DFT results

Calculations on LiHIBr in No. 8 with r²SCAN yield a mean atomic volume of 27.2 Å^3/atom.

Calculations on Al2PAs in P-4m2 (at 2 GPa) with PET-MAD-S 1.6+D3(BJ) (machine-learned potential) yield a mean atomic volume of 20.9 Å^3/atom.

Calculations on GaB2AlN3As in No. 6 with HSE yield a mean atomic volume of 10.3 Å^3/atom.

With HISS, we obtain for VNb2CN2 in No. 139 a mean atomic volume of 10.2 Å^3/atom.